Calculated properties

compound, system, functional, remark, result
"dissociative electron ionisation of an isolated InH3(CO) molecule into InH2(CO)⁺, atomic hydrogen and 2 outgoing electrons", -, PBE0-D3(BJ)//ωB97X-D3(BJ), not checked against measurements, 0 K thermochemical limit for the reaction 9.29 eV
"amorphous multicomponent oxide with In, Ga and Zn cations in a mole ratio of 4:2:3", "O atom (bonded to 1 Ga and 2 Zn; 1.73 Å from the defect) at interstitial H (charge +1; as a hydroxyl; nearest metals Zn at 2.4 Å, Zn at 2.5 Å, Ga at 2.6 Å, In at 2.7 Å and In at 2.8 Å)", LAK on r²SCAN geometries, such values missed their lab check; a learned potential made the glass, NQCC C_Q for ¹⁷O 4.56 MHz
amorphous form of InGaZnO4, "O atom (of a hydroxyl; neighbours Ga at 2.02 Å (which has 5 O), In at 2.28 Å (6 O), In at 2.33 Å (5 O); H at 0.983 Å; 0.98 Å from the defect) at interstitial H (charge +1; as a hydroxyl; nearest metals In at 2.5 Å, In at 2.7 Å, In at 2.7 Å, Ga at 2.7 Å and Ga at 2.8 Å)", r²SCAN ΔSCF, "a learned potential made the glass; without the cell's charged background, about 0.2 eV higher per unit of positive charge", ΔBE(O 1s) relative to the O mean in the defect-free film 1.57 eV
gas-phase dissociative ionization e⁻ + Ga(CH2Ph)Cl2 → Ga(CH2Ph)Cl + Cl⁺ + 2 e⁻, -, ωB97M-V//ωB97X-D3(BJ), not checked against measurements, 0 K thermochemical limit for the reaction 17.27 eV